Simulation summary

diffusion of the pair of substitutional Ge and a vacancy on Si sites along the Σ5 (001) twist grain boundary in diamond-cubic Si, q = 0 by r²SCAN (remark: not checked against measurements; a lower path may exist) => Em along [-130] 2.42 eV
SiFI adspecies on the Si termination of NiSi2(111) by rev-vdW-DF2 (remark: some starts fell apart, so it may be short-lived) => shortest Si_ads–Si_surf distance 2.43 angstrom, F–Si bond length in the adsorbate 1.62 angstrom, Si–I bond length in the adsorbate 2.54 angstrom
detachment of acac from SiH3 in SiH3OC(CH3)(CHC(CH3)(O))* on Mo(321), with both fragments remaining adsorbed, acac: acetylacetonate by r²SCAN+rVV10//rev-vdW-DF2 (remark: not checked against measurements; a lower, chelated state may have been missed) => reaction energy with each species adsorbed separately -1.56 eV
SiH2(OH)-Ge(GeH3)3 + H2O2 reaction in water (Si–Ge bond oxidation, cluster model of SiGe), 3 extra explicit H2O, [etchant] = 1 M, multistep oxidation pathway by ωB97M-V/SMD//B3LYP-D4 (remark: this method missed its lab check; ωB97M-V's barriers for Ge and SiGe are far above those from measured etch rates) => activation free energy at 25 °C (largest rise from the reactants or any earlier minimum) 86.9 kJ/mol, log10 of the Eyring rate constant per bond (s⁻¹) at 25 °C and 1 M etchant -2.4, Eyring log(k2/M⁻¹ s⁻¹) per bond at 25 °C and infinite dilution -2.4
cassiterite (tin(IV) oxide), Ti on the Sn site (Ti_Sn), charge +1, spin 1/2, about C2v symmetry, nucleus: Ti with 6 O at 1.85 to 2.21 Å, part of the defect, 2.21 Å from the atom with the most spin by DD-PBE0 on HSE06 geometries => spin-up minus spin-down electron count in the atom's Voronoi cell -0.020 electrons
interstitial H in amorphous In-Ga-Zn oxide (In:Ga:Zn = 2:2:1), mean over sites by DD-PBE0 (remark: a learned potential made the glass; not checked against measurements) => Em,min for one proton hop to another O, q = +1 0.69 eV
rearranged form of amorphous HfO2 with F, after replacing 0.8 O per nm² by 2 F each, removal of one surface atom as HfF4(g), 1.20 nm² cell by r²SCAN+rVV10 (remark: not checked against measurements; an upper bound; one patch of a glass that a learned potential made) => removal energy of the most easily removed site found, with surface species providing any ligands 4.71 eV
gaseous LuCl, name: lutetium monochloride by ωB97M-V//ωB97X-D3(BJ) (remark: not checked against measurements; includes a large, rough spin-orbit shift; more diffuse functions might bind the anion more) => adiabatic electron affinity 0.18 eV, vertical detachment energy of the anion 0.19 eV
LaScO3 in its perovskite form, (110) epilayer, +2% equibiaxial strain, Pnma by GGA-PBEsol (remark: not checked against measurements) => strain-induced energy change ΔE from the zero-stress state 26.3 meV per formula unit, ⟨σ∥⟩ (tension positive) 3.7 GPa
α-aluminum(III) oxide, H–vacancy defect pair (H_i–V_Al), most stable geometry for each charge state by HSE06 (remark: the spin is unsure; the supercell may bias an open shell's anisotropy; not checked against measurements) => formation energy sensitivity to equibiaxial tensile strain in the (001) plane for the defect with charge 0, ∂E_form/∂ε -48 meV/%, minimum ∂E_form/∂ε over orientations, uniaxial tension along [100] with lateral relaxation, charge state 0 -26 meV/%, dE_f/dε for uniaxial stress ∥ [100] (ε > 0 in tension, q = 0, max. over orientations) 0 meV/%
columbium (Im-3m, cubic), neutral Nb vacancy (V_Nb) by r²SCAN+rVV10 on rescaled r²SCAN geometries (remark: not checked against measurements) => formation energy 2.96 eV [lab value: Nb (Im-3m): vacancy formation energy = 2.6 eV (monovacancy formation enthalpy, positron annihilation)]
CoCp2 adsorbed on 4H-SiC(0001), with one OH on each top Si atom, undissociated, 1.02 molecules/nm² by HSE06-D3//r²SCAN+rVV10 (remark: not checked against measurements; the gap nearly closes, so it's sensitive to the cell and method; an idealized termination) => adsorption energy, negative when adsorption is favourable -0.54 eV
single ruthenium adatom on a pseudomorphic cobalt monolayer on ruthenium (0001) by RPBE (remark: not checked against measurements; the adatom is metastable, as it's lower once it enters or rearranges the surface; it's partly embedded in the top layer; the program warned about an electronic state; functionals disagree on its spin; the added element's arrangement is assumed) => hopping barrier along the easiest diffusion direction 0.109 eV
an In vacancy near the interface of amorphous Al2O3 on amorphous In3GaZn2O8, 2.3 Å into the amorphous In3GaZn2O8 from interface 1 by HSE06 (remark: one site in one model; the glass itself may hold the carrier; the defect moves or rebonds away from this site; includes a wider rearrangement of the stack; this method missed its lab check) => (+2/+1) charge transition level above the a-In3GaZn2O8 VBM 0.94 eV
amorphous mixed oxide of indium, gallium and zinc in the atomic proportions 3:1:1, O atom (bonded to 3 In and 1 Ga at 1.87 to 2.30 Å), pristine, quenched model 3 by LAK on r²SCAN geometries (remark: such values missed their lab check; a learned potential made the glass) => C_Q (e²qQ/h) of ¹⁷O 2.61 MHz
Si-O bond breaking by H2PO4⁻(aq) in SiO2 modeled as a Si(OH)2F-OSiH3 cluster, 1 M etchant, 3 more waters treated explicitly, associative channel by PBE0-D3(BJ)/SMD//B3LYP-D4 (remark: this method missed its lab check; in ωB97M-V/SMD it lies below a neighboring minimum, so is no barrier from that side) => Gibbs energy ΔG of transition state 2 (transfer of hydrogen) relative to the infinitely separated reactants at 25 °C 35.7 kJ/mol
Σ83 (735)[11-2] symmetric tilt grain boundary in rock-salt TiN by r²SCAN (remark: not checked against measurements) => separation work 3.09 J/m2
zinc-blende InP (F-43m), B on P's site by DD-RSH-CAM (remark: a further charge may be stable) => highest stable charge state 0.00 e, lowest stable defect charge state -2 e
Sb-doped antipolar orthorhombic Pbca HfO2 with 18.8% Sb on the cation sites and 4.69% charge-compensating O vacancies on the O sites, zero pressure, one Hf26Sb6O61 SQS by GGA-PBEsol (remark: not checked against measurements; a more distorted form of the stress-free antipolar phase is lower) => shortest lattice parameter of the pseudocubic cell 5.034 angstrom, bpc (apc ≤ bpc ≤ cpc) 5.119 angstrom, length of the longest pseudocubic cell edge 5.269 angstrom
gaseous RhH(CO)2, name: dicarbonylhydridorhodium by binary-encounter-Bethe (BEB) theory on Hartree-Fock orbitals with an ωB97M-V threshold (remark: not checked against measurements; Hartree-Fock's electronic state may differ from DFT's) => electron-impact ionisation rate coefficient for Maxwellian electrons at kT = 2 eV 4.1e-16 m³/s, electron-impact ionisation rate coefficient for Maxwellian electrons at kT = 3 eV 2.7e-15 m³/s, electron-impact ionisation rate coefficient for Maxwellian electrons at kT = 5 eV 1.5e-14 m³/s, electron-impact ionisation rate coefficient for Maxwellian electrons at kT = 10 eV 7.4e-14 m³/s
neutral As atom interacting with a neutral Te atom in vacuum, pair energy minus the sum of the isolated-atom energies, lowest state found by scalar-relativistic r²SCAN (remark: not checked against measurements) => E_int at R = 1.4 Å 35.81 eV, E_int at R = 1.5 Å 22.80 eV, E_int at R = 1.6 Å 13.80 eV, E_int at R = 1.8 Å 3.428 eV, E_int at R = 2 Å -1.100 eV, E_int at R = 2.2 Å -2.717 eV
Ge–Si bond cleavage in GeH2(OH)-SiH3 (a cluster model of SiGe) by F⁻ in aqueous solution, 1 M etchant, 3 more waters treated explicitly, associative channel by LC-ωPBE-D3(BJ)/SMD//B3LYP-D4 (remark: this method missed its lab check; ωB97M-V's barriers for Ge and SiGe are far above those from measured etch rates) => activation free energy at 25 °C (largest rise from the reactants or any earlier minimum) 155.1 kJ/mol, log10 of the Eyring rate constant per bond (s⁻¹) at 25 °C and 1 M etchant -14.4
neutral Cs atom interacting with a neutral Bi atom in vacuum, pair energy minus the sum of the isolated-atom energies, lowest state found by scalar-relativistic PBE0 (remark: not checked against measurements) => E_int at R = 0.9 Å 629.6 eV, E_int at R = 1 Å 404.8 eV, E_int at R = 1.1 Å 266.0 eV
gaseous Y(OH)2⁺, singlet, cation of: dihydroxoyttrium by ωB97X-D3(BJ) => ZPVE 0.707 eV, lowest normal-mode frequency (harmonic) 138 cm-1, highest harmonic vibrational frequency 3939 cm-1
Ge(100)-(2×1) passivated with one Cl per dimer atom (two per dimer), etch step (*Ge)2GeCl2 + HCl(g) → (*Ge)GeCl3 + *GeH (HCl breaking the Ge-Ge back bond; once the site has reacted with 1 Cl2), simulation cell with a 1.28 nm² cross-section parallel to the surface by HSE06-D3(BJ)//r²SCAN+rVV10 with a ωB97M-V cluster correction (remark: not checked against measurements; includes the strain of a crowded layer) => ΔE_ads before reaction (negative if bound) -0.15 eV, reaction energy from the separated reactants to the product -0.60 eV
gaseous SiH3(OH), name: silanol by ωB97M-V//ωB97X-D3(BJ) => O 2p contribution to the hole orbital after ionisation without geometry relaxation 48 %, H 1s contribution to the hole orbital after ionisation without geometry relaxation 40 %, Si 3p contribution to the hole orbital after ionisation without geometry relaxation 9 %, RMS radius of the orbital vacated by vertical ionization 1.6 angstrom
gaseous GeH2F2 by PBE0-D3(BJ) => d_Ge-H (central atom-ligand bond) 1.518 angstrom, d_Ge-F (central atom-ligand bond) 1.720 angstrom, central Ge atomic charge from intrinsic atomic orbitals 1.31 e, net atomic charge of the central germanium atom by Bader partitioning 2.05 e
indium monoantimonide (F-43m, cubic), substitutional Cd on the In site at the (111) intrinsic stacking fault, charge state -1 by r²SCAN (VASP) => cadmium Bader net charge at the nearest site to the fault plane 0.3 e, minimum Cd–Sb separation for the site nearest the fault plane 2.814 angstrom, off-site shift Δr(Cd) at the site closest to the fault 0.01 angstrom, QTAIM charge of Cd at a site remote from the fault 0.3 e, d_min(Cd–Sb) far from the fault 2.808 angstrom, Cd off-site displacement (far from the fault plane) 0.01 angstrom
gas-phase EI fragmentation pathway IrHCl + e⁻ → IrH + Cl⁺ + 2e⁻ by r²SCAN-D4//ωB97X-D3(BJ) (remark: not checked against measurements) => thermodynamic threshold (T = 0 K) 16.51 eV
cleavage of the B–O bond in the [B(OH)3-OH]⁻ anion by aqueous HF, microsolvated by 3 additional H2O, c(etchant) = 1 mol/L, dissociative path by r²SCAN-D4/SMD//B3LYP-D4 (remark: this method missed its lab check) => Gibbs free energy of association of the separated reactants into the reactant complex at 25 °C -6.3 kJ/mol, Gibbs energy of the first transition state relative to the separated reactants (B-O breaks, 25 °C) -0.3 kJ/mol, G_rel of the intermediate (bond cleaved without replacement, T = 25 °C, isolated reactants as zero) -38.0 kJ/mol, G_rel(TS2) at 25 °C (B–F bond making, isolated reactants = 0) -7.1 kJ/mol, relative Gibbs energy of the post-reaction complex (25 °C, separated reactants as zero) -28.3 kJ/mol
Br adsorbed on clean Al(110), coverage 13.3 nm⁻², reaction HBr(g) → Br(surface) + 1/2 H2(g), simulation cell with a 0.90 nm² cross-section parallel to the surface by rev-vdW-DF2//r²SCAN+rVV10 (remark: r2SCAN+rVV10 missed its lab check; a rebuilt layer, which a real surface needn't reach) => mean reaction energy between zero coverage and this coverage -1.40 eV
gaseous NMe2Pr⁺, doublet, cation of: N,N-dimethylpropylamine by ωB97X-D3(BJ) => lowest net Hirshfeld charge on any CH3 fragment 0.07 e, maximum Hirshfeld partial charge among the CH3 groups 0.28 e, lowest net Hirshfeld charge on any CH2 fragment 0.09 e, maximum Hirshfeld partial charge among the CH2 groups 0.19 e, Hirshfeld charge q(N) 0.10 e, min. Hirshfeld spin pop., single CH3 unit 0.01